Crystal, Symmetry, System, Functional, Mean atomic volume [A^3/atom]
TaHfCSi, No. 160, under biaxial strain of +2.4% in the (0001) plane, PET-MAD-S 1.6 (machine-learned potential), 15